Computed values

C20H16Br4FeS8Se8 (space group P-1), +0.5% uniaxial strain along [010]
functional: rVV10
electronic density of states near the Fermi level (within about 0.4 eV): 0.125 states/eV per atom
spin polarization near the Fermi level: -41.96 %
maximum local spin moment: 3.595 μB

TiPt2S2Se4 (space group P3m1)
functional: r²SCAN+D3(BJ)-ATM
remark: doubtful: the gap is so narrow that the bands may be crossed or inverted
computed Eg^dir: 0.134 eV

CdMgSe2 (space group P-3m1)
functional: DFT (LDA)
average volume per atom: 21 Å³/atom

RhRb3H6 (space group Fm-3m)
functional: DFT (r2SCAN)
Poisson's ratio (Voigt–Reuss–Hill average): 0.246
polycrystalline longitudinal sound velocity: 3.535 km/s
aggregate shear-wave velocity VS: 2.051 km/s
Debye temperature from elastic constants: 266.6 K

C6Br6 (space group P2_1/c), (100) biaxial strain, ε = -0.75%
functional: CHGNet 0.3.0+D3(BJ) (machine-learned potential)
remark: doubtful: it relaxed to a cell whose proportions differ from the given one's by over 8%
strain energy per atom: 0.086 meV/atom
avg. in-plane stress (+ = tension): -0.098 GPa

Bi2Si3O9 (space group P6_3/m), 4 GPa
functional: DFT-PBEsol
effective mass of electrons: 0.95 m0

ZrPdSi (space group Pnma)
functional: PET-MAD-S 1.6 (machine-learned potential)
average volume per atom: 16 Å³/atom

ReCs2F6 (space group P-3m1)
functional: TASK
magnetic moment: 0.3 Bohr magnetons per atom

NiCuO2 (space group Pmmm), ε = +1% along [010], all other strain components zero
functional: HISS
computed E_gap: 0.0 eV
experiment: NiCuO2 (phase not stated): band gap 2.4 eV (sol-gel film on p-Si)

La2YCu3O6 (space group C2/m)
functional: DFT-PBEsol
average volume per atom: 17 Å³/atom

Ga2HgCoSr (space group P4/mmm)
functional: vdW-DF3-opt2
electronic density of states near the Fermi level (within about 0.2 eV): 0.608 states/eV per atom

Mg2ZnBN3 (space group P63/mmc)
functional: DD-PBE0
computed Eg^dir: 2.416 eV

RuPbO3 (space group P2_1/m)
functional: DFT (r2SCAN)
formation enthalpy: -1.1 eV atom⁻¹

Al4CuRu2 (space group R-3m)
functional: DFT (r2SCAN)
average volume per atom: 14 Å³/atom

SiSSe (space group P2_1/c), -2% uniaxial deformation along [001]
functional: rev-vdW-DF2
remark: doubtful
harmonic mean of the directional hole effective masses: 1.513 m0

RhSn (space group Pm-3m)
functional: hybrid DFT (HSE06)
electronic density of states near the Fermi level (within about 0.2 eV): 0.497 states/eV per atom
mean carrier speed at the Fermi energy: 7.089 10⁵ m/s